Simulation summary

Si substituting for P at an undissociated screw dislocation in indium phosphide (InP) (F-43m, cubic) (Burgers vector 1/2⟨110⟩, line along ⟨110⟩, core structure: glide set, reconstructed with a double period, one defect per 16.7 Å of line) was studied in r2SCAN, where its distance from Si to its nearest atom (at the core, charge +1) equals 2.30 Å, its Löwdin charge of Si (at the core, charge +1) equals -0.10 e, its distance of its best site from the core's centre (charge +1) equals 0.5 Å and its excess Voronoi volume of its best site in the clean core (charge +1) equals -3.9 %.